TiTa2Nb3N6 (P3m1, trigonal) by PET-OMat-S (machine-learned potential) -> formation energy -1.24 eV per atom
AuInAg2 (P4mm, tetragonal) by r²SCAN+D3(BJ)-ATM -> density of states within about 0.2 eV of the Fermi level 0.322 states/eV per atom
Ag2TeI4 (I4/m, tetragonal) by GGA-PBEsol -> hole mass (harmonic mean over directions) 1.084 m_e, shear modulus (Hill average) 7.23 GPa, Young's modulus (Hill average) 17.98 GPa, elastic constant C11 22.59 GPa, elastic constant C12 3.11 GPa
Ca2CdO3 (P-3m1) by PET-MAD-S 1.6 (machine-learned potential) -> volume 13.5 Å³ per atom